Calculated properties

Crystal & System & Method & Remark & Deuterium kinetic isotope effect (kH/kD) on the forward rate constant at 125 °C & Deuterium kinetic isotope effect (kH/kD) on the forward rate constant at 400 °C \\
\hline
an N vacancy near the interface of pseudomorphic Al0.25Ga0.75N on GaN(0001) & 6.2 Å into the GaN from interface 2, the N face, (000-1), of GaN against Al0.25Ga0.75N, total charge +2, reaction: H in the N vacancy → the vacancy + H on a nearby anion & r2SCAN + harmonic transition-state theory & one path at one site in one model; only H's modes are counted; no tunnelling; not checked against measurements & 1.1 & 1.3 \\